intermetallic YZrCo2 (No. 123), Ca-on-Y substitution, 1 out of 8 by DFT-PBEsol → N(E) within ~0.4 eV of E_F 0.776 states/eV per atom, spin polarization near E_F -3.75 %, cell spin magnetic moment 6.441 Bohr magnetons, highest spin magnetic moment among all atomic sites 0.601 Bohr magnetons
Sn5Ge3Si4 (Pm), neutral Si-on-Sn antisite (site 5 of 5), 24-atom cell by MS0 → N(E) within ~0.4 eV of E_F 0.053 states/eV per atom